DFT results

At the r2SCAN level, the (310) face of Zr4TaN4 in I4/m, No. 87 shows a workfunction of 2.64 eV.
At the PBEsol level, the (0001) face of Co2AsTe2 in P63/mmc, No. 194 (without spin polarization) shows a workfunction of 4.67 eV.
According to r2SCAN+rVV10, the (112) face of ZrCoP in Pnma, No. 62 (without spin polarization) has a workfunction of 3.99 eV.
According to r2SCAN, the (01-12) surface of PdGe64 in R-3m has a workfunction of 4.71 eV.